First-principles data

[r2SCAN, of the electrons alone] orthorhombic K₂PdAs₂ (Cmcm, no. 63): refractive index n = 2.700